- Tl2In2BrCl5 [P1]: HSE06 (remark: doubtful: it includes the strain energy of another functional's geometry) TlInCl3–TlInBr3 mixing energy (R3 endmembers as reference) -0.830 meV/atom